DFT results

According to r²SCAN on r²SCAN+rVV10 geometries, the reaction In-O + H2O → In-OH + H-O of one molecule with one In-O bond in InGaZnO$_{4}$ in the amorphous state (lowest-lying among such bonds considered) (remark: barely checked against measurements; a learned potential made the glass; probably about 0.2 eV too low, to judge by coupled cluster on molecules; the search is unsure in glasses with a metal; the molecule may have easier ways to react; the attacked bond doesn't fully break) has an E$_{TS}$ (vs. free gas + empty glass) of 0.08 eV.
According to PBEsol, a single W adatom on Si(100)-(2×1), with one Cl on each dimer atom (remark: the same calculation in r2SCAN+rVV10 missed its lab check on metal adatoms; the adatom is metastable, as it's lower once it enters or rearranges the surface; it lies within the top layers, so is no ordinary adatom) has an adatom adsorption energy, E$_{ads}$ = E(slab+atom) − E(slab) − E(atom) of -5.030 eV.
At the r²SCAN+rVV10 on r²SCAN geometries level, one impact of a neutral 35 eV Ar atom on fluorinated monoclinic HfO$_{2}$($\bar{1}$11) surface with 18.3 F atoms per nm² (incident along the normal, on a line that passes 1.14 Å from F 1.0 Å above the top and 1.30 Å from Hf 0.5 Å below the top, slab at 0 K, at the moment of the greatest force on the projectile) (remark: not checked against measurements; one trajectory, not a mean) shows an E$_{pot}$ relative to the resting slab plus the isolated projectile of 7.10 eV.
At the RPBE level, Ru at the Σ13 (510)[001] symmetric tilt grain boundary in bcc Mo (one solute atom per 0.76 nm²) (remark: the same calculation in r2SCAN missed its lab check) shows an E$_{seg}$,min (from a bulk Mo substitutional site, negative if bound) of -0.81 eV.
At the LAK on r²SCAN geometries level, a Zn atom (bonded to 4 O; 3.46 Å from the defect) at an O vacancy (charge 0; the missing O was bonded to 2 In and 2 Zn; nearest metals Zn at 1.6 Å, In at 2.0 Å, Zn at 2.2 Å, In at 2.6 Å and Zn at 2.7 Å) in amorphous oxide of In and Zn in the atomic ratio 1:3 (remark: such values missed their lab check; a learned potential made the glass; it may ionize in a larger cell) shows an electric quadrupole interaction constant C_Q(⁶⁷Zn) of 20.8 MHz.
At the rev-vdW-DF2//r²SCAN+rVV10 level, (1-ethyl-1,4-cyclohexadiene)(ethylbenzene)ruthenium adsorbed on a full inhibitor layer of butanal (bound by butanal → C4H7O* + ½ H2; 3.8 per nm²), less one molecule per cell, on bare Ru(0001) (1.57 nm² cell) (remark: not checked against measurements) shows an energy change on adsorption of the intact molecule (negative if bound) of -0.77 eV.
According to rev-vdW-DF2//r²SCAN+rVV10, the reaction O-Hf(C5H5)(NMe2)2* + O3 → O-Hf(C5H5)(NMe2)(NMeCH2-OOOH)* (oxidant's insertion; following O-H* + HfCp(NMe2)3 → O-Hf(C5H5)(NMe2)2* + HNMe2; the grafted Hf is bonded to one O of the surface) on alpha-cristobalite SiO$_{2}$ (101) surface, single silanol coverage 4.9 /nm² (1.63 nm² surface cell) (remark: not checked against measurements; a barrierless path may exist; a higher saddle may lie on the way; a lower path may exist; one determinant describes ozone poorly) has a TS energy vs. separated reactants of -0.72 eV and a ΔE‡_rev of 1.68 eV.
At the r²SCAN on r²SCAN+rVV10 geometries level, the reaction Si-O + CH3OH → Si-OCH3 + H-O of one molecule with one Si-O bond in organosilicate glass (SiCOH) with two methyl groups to three Si (modelled as Si27C18O45H54) (at one 1.63 Å bond picked for a low transition state and for a low product, with the attacked Si bonded to 4 O, and the leaving O to 2 Si at an angle of 126° to the bond) (remark: barely checked against measurements; the glass is a bond-switching model; probably about 0.2 eV too low, to judge by coupled cluster on molecules) shows an E$_{TS}$ (vs. free gas + empty glass) of 1.03 eV and a reaction barrier measured from the molecule's most stable state beside the bond of 1.27 eV.
According to HISS, an O vacancy near the interface of Al2O3 on GaN(0001) (1.7 Å into the amorphous Al2O3 from interface 2, the N face, (000-1), of GaN against Al2O3, at a site bonded to 3 Al) (remark: one site in one model; a metastable level in HSE06; the defect moves or rebonds away from this site; the same calculation in HSE06 missed its lab check) has a +1/0 CTL relative to the GaN VBM of 2.26 eV.
According to r²SCAN+rVV10, the reaction CoCp2 → C10H9Co* + H* (by C-H scission; CoCp2 = bis(cyclopentadienyl)cobalt) at a full inhibitor layer of acetylacetone (enol) (bound by Hacac → C5H7O2* + ½ H2; 2.7 per nm²), less one molecule per cell, on clean Cu(111) surface (1.48 nm² supercell) (remark: the inhibitors move aside, over an unknown barrier) has a transition-state Bader charge of the reacting Cu atom of 0.18 e, a transition-state Bader charge of the reacting C atom of -0.22 e and a transition-state Bader charge of the reacting H atom of -0.08 e.
At the r²SCAN+rVV10 on rev-vdW-DF2 geometries level, single Ga atom on freestanding 1H-NbS$_{2}$ monolayer with one S vacancy in the top S layer (remark: this method missed its lab check; noisy, as this method makes the sheet falsely magnetic) shows a saddle-point energy for passing through, measured from the free-atom limit of 0.20 eV and an energy relative to an adatom on the pristine sheet at the transition state for passing through of 3.43 eV.
According to scalar-relativistic Hartree-Fock, the K + La system (two neutral atoms in free space) (state: lowest found, energy reference: free atoms) (remark: not checked against measurements) has a two-body interaction energy at 0.6 Å separation of 1034.4 eV, a two-body interaction energy at 0.7 Å separation of 624.8 eV, a two-body interaction energy at 0.8 Å separation of 405.9 eV, a two-body interaction energy at 0.9 Å separation of 277.1 eV, a two-body interaction energy at 1 Å separation of 192.9 eV and a two-body interaction energy at 1.1 Å separation of 133.8 eV.
According to r²SCAN ΔSCF on r²SCAN+rVV10 geometries, a surface Ru atom (bonded to 6 Al and 4 Ru, and to O of the adsorbate; 0.1 Å above the adsorbate-free surface's top heavy atom) beside intact adsorbed N2O on clean RuAl(110) (adsorbed at an areal density of 1.00/nm²) (remark: its lab check passed, but had no case like this; at best metastable, as a reacted form is lower) has a ΔE$_{B}$(Ru 3d5/2) relative to the substrate line of 0.39 eV, an initial-state contribution to the substrate-referenced ruthenium 3d5/2 binding-energy shift of 0.50 eV and a ΔBE_final(Ru 3d5/2) vs. substrate peak of -0.11 eV.